Calculated properties

Crystal  Case  Theory  Remark  Electron-impact ionization rate coefficient (Maxwellian electrons, kT = 2 eV) [m³/s]  Electron-impact ionization rate coefficient (Maxwellian electrons, kT = 3 eV) [m³/s]  Electron-impact ionization rate coefficient (Maxwellian electrons, kT = 5 eV) [m³/s]  Electron-impact ionization rate coefficient (Maxwellian electrons, kT = 10 eV) [m³/s]
gaseous TaOCl  name: chlorooxotantalum  binary-encounter-Bethe (BEB) theory on G0W0 levels//ωB97X-D3(BJ)  not checked against measurements; a ground state's spin is unsure; spin-contaminated; lacks the spin-orbit correction  5.5e-16  3.4e-15  1.8e-14  8e-14